First-principles data

trigonal HfSSe [No. 156], atomically thin sheet, 3 layers; r2SCAN (remark: doubtful); E_vac − E_VBM 5.92 eV
rock-salt hafnium nitride, (110) facet, 11.3 Å film; r2SCAN (remark: doubtful: it includes the strain energy of another functional's geometry); surface formation energy 2.87 J/m²